[r2SCAN on r2SCAN+rVV10 geometries] uncovered (0001) face of cobalt, surface Co atom (bonded to 9 Co, and to W of the adsorbate; 0.1 Å above the adsorbate-free surface's top heavy atom) beside reacted W(CO)6 (split into C5O5W (on Co) and CO (on Co)), coverage 1.19 per nm² (remark: other products may be lower): Co Bader charge (ground state) = 0.02 e, Bader charge on core-ionised Co, counting the hole's positive charge = -0.09 e, local spin moment m_s(Co) in the ground state = 1.89 μB, Co local magnetic moment (spin part, with core hole) = 0.50 μB